Task: estimate the PBEsol result for Ni at the fcc Cu Σ7 (321)[-111] symmetric tilt GB (one segregated atom for every 0.96 nm² of boundary) (remark: the same calculation in r2SCAN missed its lab check).
Answer: impurity segregation energy from substitutional solution in bulk copper, energetically most favourable site (negative if bound) 0.01 eV